Calculated properties

glassy InGaZnO4, O atom (neighbours Ga at 1.93 Å (which has 4 O), Zn at 2.01 Å (5 O), Zn at 2.06 Å (4 O), In at 2.23 Å (6 O); 3.59 Å from the defect) at an O vacancy (charge +2; the missing O was bonded to 1 In and 3 Zn; nearest metals Zn at 2.0 Å, In at 2.2 Å, Zn at 2.4 Å, Zn at 2.7 Å and Zn at 3.3 Å), 1 eV broadening, energies calibrated against the measured ZnO peak by LAK with a full core hole on r2SCAN geometries (remark: such values missed their lab check; a learned potential made the glass; includes a lasting rearrangement of the glass) -> onset of the O K-edge absorption (where the cross-section reaches 0.25 Mb) 532.17 eV, centroid of the O K-edge absorption (over 528 to 548 eV) 538.40 eV, peak energy of the O K-edge absorption (1st of 4 peaks) 534.0 eV, peak energy of the O K-edge absorption (2nd of 4 peaks) 537.7 eV, peak energy of the O K-edge absorption (3rd of 4 peaks) 540.6 eV, peak energy of the O K-edge absorption (4th of 4 peaks) 543.6 eV